Calculated properties

At the HSE06 hybrid DFT level, substitutional Ba on the La site (Ba_La) in LaAu5 (P6/mmm, No. 191) (1 out of 6) (remark: doubtful: it includes the strain energy of another functional's geometry) shows a substitution energy of 0.29 eV.